Simulation summary

* *CH3F → *CH3 + *F on NbSi2(10-12) (Si-terminated): rev-vdW-DF2 (remark: this method missed its lab check; a structure isn't fully relaxed) activation barrier relative to the adsorbed reactant 0.76 eV, E_TS relative to the gas-phase reactant 0.54 eV
* RuO(CH2CHCHCH2)(ads) → RuO(ads) + CH2CHCHCH2(ads) on Ru(0001): optB88-vdW//rev-vdW-DF2 (remark: the same calculation in rev-vdW-DF2 missed its lab check) activation barrier relative to the adsorbed reactant 0.70 eV
* loss of one F atom from adsorbed CF3 to the Rh(111) surface, leaving CF2* and F*: optB88-vdW//rev-vdW-DF2 (remark: the same calculation in rev-vdW-DF2 missed its lab check) activation barrier relative to the adsorbed reactant 0.34 eV
* surface reaction CH3CH2CH2C_ads → CH3CH2CHC_ads + H_ads on RhAl(110), Al/Rh termination: r2SCAN+rVV10//rev-vdW-DF2 (remark: the same calculation in rev-vdW-DF2 missed its lab check) activation barrier relative to the adsorbed reactant 0.46 eV
* *AlF3 → *AlF2 + *F on RuAl(100) (Al-terminated): r2SCAN+rVV10//rev-vdW-DF2 (remark: the same calculation in rev-vdW-DF2 missed its lab check) activation barrier relative to the adsorbed reactant 1.49 eV, E_TS relative to the gas-phase reactant -1.54 eV
* the reaction MoOCl4* → MoOCl3* + Cl* on Mo(110) precovered with 10.7 NH per nm², 1.12 nm² cell: r2SCAN+rVV10//rev-vdW-DF2 (remark: the same calculation in rev-vdW-DF2 missed its lab check on clean surfaces' barriers; the layer rearranges into a higher form than its reference, and a lower one may exist) activation barrier relative to the adsorbed reactant 0.44 eV, E_TS relative to the gas-phase reactant -3.60 eV
* *SiF3N(CH3)2 → *N(CH3)2 + *SiF3 on the Si-terminated (112) facet of tetragonal-phase WSi2: RPBE//rev-vdW-DF2 (remark: the reactant is unbound in this method, so this means little) activation barrier relative to the adsorbed reactant 0.76 eV
* the reaction Pt(CH3)3(Cp)* → Pt(CH3)3* + (Cp)* on Si-terminated PtSi(011) (axes b < a < c): r2SCAN+rVV10//rev-vdW-DF2 (remark: the same calculation in rev-vdW-DF2 missed its lab check; the path may rise further; only an estimate, as no saddle converged) activation barrier relative to the adsorbed reactant 0.73 eV, E_TS relative to the gas-phase reactant -0.33 eV